DFT results

Crystal; Space group; System; Method; Remark; Result; measured
HfZrS4; -; sheet; GGA-PBE; -; valence band maximum below the vacuum level 6.4 eV; -
CV2; P-3m1; (10-10) surface, 5.0 Å film; GGA-PBEsol; -; work function 3.4 eV; -
orthorhombic Li₂PdO₂ (010); Immm; 5.7 Å film; AM05; -; valence band maximum below the vacuum level 4.2 eV; -
Zr2CS MAX phase; P63/mmc; N substituting for C, 1 in 8; r²SCAN; -; density of states within about 0.4 eV of the Fermi energy 0.243 states/eV per atom; -
monoclinic FeNi₂ (001); P2/m; 12.1 Å film; GGA-PBEsol; -; "density of states within about 0.2 eV of the Fermi energy 1.012 states/eV per atom; spin polarization around the Fermi energy -67.15 %; maximum site-projected spin moment 2.836 μ_B"; -
tetragonal Pb₂HfTiO₆; I4/m; -; GGA-PBEsol; -; ΔEf -2.5 eV atom⁻¹; -
tetragonal NiZnAl₄ (100); I422; 15.1 Å film; r²SCAN; -; work function 4.4 eV; -
AlCu; -; (110) film, about 14 Å thick, with Ga for the outermost Al; LDA; -; work function 4.8 eV; -
triclinic In₄P₂AsSb; P1; Sn(Sb) defect, 1 in 4; GGA-PBEsol; doubtful; "net spin magnetization integrated over the cell 0.125 μ_B; maximum site-projected spin moment 0.012 μ_B"; -
orthorhombic Ti₂N₂S; Cmc2₁; -; GGA-PBE; doubtful; mh* (harmonic average over directions) 1.430 m_e; -
WMoS2Se2; P-6m2; neutral Mo-on-W antisite, 24-atom cell, from the pure elements; rev-vdW-DF2; doubtful: it includes the strain energy of another functional's geometry; ΔEf -0.4 eV; -
Mn; Fm-3m; -; AM05; doubtful; density of states within about 0.4 eV of the Fermi energy 1.412 states/eV per atom; -
orthorhombic Ta₂S₅; Pmmn; W(Ta) defect, 1 in 8; GGA-PBEsol; doubtful; calculated energy gap between occupied and unoccupied states 0.000 eV; -
In2GaAl3P6; Cm; -; PET-MAD-S 1.6 (machine-learned potential); -; atomic volume 22 Å3/atom; -
orthorhombic NbMo (010); Cmmm; 9.2 Å film; SevenNet-0 (machine-learned potential); -; specific surface energy 2.4 J/m²; -
beta-PbO; -; 2D slab, 2 layers; LDA; -; mh* (harmonic average over directions) 1.838 m_e; -
GeBi2Te4; R-3m; sheet, 2 layers; rev-vdW-DF2; -; calculated band gap 0.6 eV; bulk GeBi2Te4 (R-3m): optical gap 0.23 eV (298 K)
TaCu; R-3m; -; GGA-PBE; -; "a-axis lattice constant 2.797 Å; lattice constant c 13.83 Å"; -
InAs; -; V(In)[0] defect, 32-atom cell; HSE; -; "net spin magnetization integrated over the cell 3 μ_B; maximum site-projected spin moment 0.214 μ_B"; -
tetragonal AlIn; P4/mmm; -; GGA-PBE; -; ρλ along the c-axis 5.117 10⁻¹⁶ Ω m²; -
Pt2GaSb; Pmn21; (100) surface, 5.7 Å film; WC; -; work function 4.7 eV; -
MoCoSi; F-43m; (110) surface, 3.9 Å film; SevenNet-0 (machine-learned potential); -; specific surface energy 1.9 J/m²; -
orthorhombic Cd₃SnS₄; Cmmm; As(S) defect (next to 4 Cd and 2 Sn), 25% As; GGA-PBEsol; -; "a-axis lattice constant 7.764 Å; lattice parameter b 10.94 Å; lattice constant c 3.884 Å; average of the 6 shortest interatomic distances from the doping site 2.730 Å; change in cell volume per atom 0.604 %"; -
orthorhombic AlIn₅As₄Sb₂; C222; -; SevenNet-l3i5 (machine-learned potential); -; bulk modulus K 47 GPa; -